Formula, Space group, Functional, Bulk modulus K [GPa]
monoclinic Mg1 O6 Sc2 Zr1, P21/c, MACE-MPA-0 (machine-learned potential), 152